Computed values

Compound  Space group  Case  Functional  Remark  Result
m-hafnium dioxide  -  Be_Hf center, charge 0, atom: Be with 3 O at 1.54 to 1.62 Å and 1 Hf at 2.78 Å, part of the defect  r²SCAN ΔSCF  such values missed their lab check, which had only other elements; metastable, as the same atoms form a lower defect  ΔE_B(Be 1s) relative to Be_Hf (q = -2) 0.86 eV
zinc-blende gallium monoarsenide  -  Li_i–Be_Ga center, charge 0, atom: Be with 4 As at 2.24 to 2.35 Å and 1 Li at 2.41 Å, part of the defect  PBEsol ΔSCF on r²SCAN geometries  such values missed their lab check, which had only other elements; one k-point can split like atoms by about 0.3 eV; less sure, as charge may have moved towards the hole  ΔE_B(Be 1s) relative to Be_Ga (q = -1) 0.42 eV
4H-SiC  P63mc  Be on Si's site next to F on C's site, 4H polytype, charge -1, on the C site with 4 Si at 1.89 Å and the Si site with 4 C at 1.89 to 1.90 Å, atom: Be with 3 C at 1.81 to 1.86 Å and 1 F at 1.93 Å, part of the defect  PBEsol ΔSCF on r²SCAN geometries  such values missed their lab check, which had only other elements  ΔE_B(Be 1s) relative to Be_Si (q = -2) 1.27 eV
zinc-blende indium monophosphide  F-43m  P_In–Be_In center, charge -1, atom: Be with 4 P at 2.22 Å, part of the defect  HSE06 ΔSCF on r²SCAN geometries  such values missed their lab check, which had only other elements; one k-point can split like atoms by about 0.3 eV  ΔE_B(Be 1s) relative to Be_In (q = -1) -0.20 eV